## fluorite MgF2
MACE-MPA-0 (machine-learned potential) results
highest zone-centre vibration of the computed cell: 459.4 cm⁻¹

## Hg3SnS4 (space group Cmmm)
SevenNet-0 (machine-learned potential) results
remark: doubtful: it relaxed to a cell whose proportions differ from the given one's by over 8%
highest zone-centre vibration of the computed cell: 303.1 cm⁻¹

## ordered B2CSe0.5S0.5, ultrathin sheet
PET-OMAD-S (machine-learned potential) results
highest zone-centre vibration of the computed cell: 971.5 cm⁻¹

## BaSrZrSnO6 (space group F-43m)
PBEsol results
highest zone-centre vibration of the computed cell: 794.4 cm⁻¹

## ordered CuI0.75Br0.25 (space group P-43m)
PBEsol results
highest zone-centre vibration of the computed cell: 161.5 cm⁻¹
energy of mixing from CuI and CuBr in the F-43m structure: 6.118 meV/atom

## Hf3NbN4 (space group Pm-3m)
SevenNet-l3i5 (machine-learned potential) results
highest zone-centre vibration of the computed cell: 514.5 cm⁻¹

## ordered AlAs0.5P0.5 (space group P-4m2)
MACE-MPA-0 (machine-learned potential) results
highest zone-centre vibration of the computed cell: 385.7 cm⁻¹
energy of mixing from AlP and AlAs in the F-43m structure: 6.769 meV/atom

## ordered Hf0.5Ti0.5O2 (space group I4_1md)
PBEsol results
highest zone-centre vibration of the computed cell: 805.2 cm⁻¹
energy of mixing from TiO2 and HfO2 in the P42/mnm structure: 19.09 meV/atom

## SrPSe3, ultrathin sheet
PET-MAD-S 1.6 (machine-learned potential) results
highest zone-centre vibration of the computed cell: 460.5 cm⁻¹

## Ca3AsPO8 (space group R3m)
MACE-MPA-0+D3(BJ) (machine-learned potential) results
highest zone-centre vibration of the computed cell: 1012 cm⁻¹

## TlInPb2I6 (space group Amm2)
r2SCAN results
highest zone-centre vibration of the computed cell: 103.9 cm⁻¹

## Y3In2Ga3N8 (space group Cm)
PET-OMAD-S (machine-learned potential) results
highest zone-centre vibration of the computed cell: 610.6 cm⁻¹